Computed values

With RPBE//rev-vdW-DF2, we obtain for AlH(CH3)Cl on Al/Ir-terminated IrAl(110) (remark: the same calculation in rev-vdW-DF2 missed its lab check; a bond is so stretched that an adsorbate may be little more than its pieces) a ΔE_ads (negative for stable adsorption) of -2.31 eV and a formation energy ΔE_f with respect to solid aluminum and gaseous CH4, HCl and H2 of -2.30 eV. Calculations on the elementary step H2(ads) + Cl(ads) → HCl(ads) + H(ads) on Mo(321) with optB88-vdW//rev-vdW-DF2 (remark: not checked against measurements) yield a reaction energy with each species adsorbed separately of 1.71 eV.